Computed values

amorphous InGaZnO4, O atom (neighbours Zn at 1.95 Å (which has 4 O), Ga at 1.95 Å (5 O), In at 2.15 Å (5 O), Zn at 2.22 Å (4 O); 2.44 Å from the defect) at interstitial H (charge 0; as H on metal; nearest metals Zn at 1.6 Å, In at 2.0 Å, Zn at 2.5 Å, Zn at 2.7 Å and Ga at 3.0 Å) / DFT-r2SCAN (remark: a learned potential made the glass; the structure isn't a minimum in HSE06; this form is never the stable one in HSE06) / contact hyperfine parameter for O-17: -31.7 MHz / ¹⁷O hyperfine principal value (smallest in magnitude): -14.2 MHz / intermediate-magnitude principal value of the ¹⁷O hyperfine tensor: -14.5 MHz / largest-magnitude principal value of the ¹⁷O hyperfine tensor: -66.6 MHz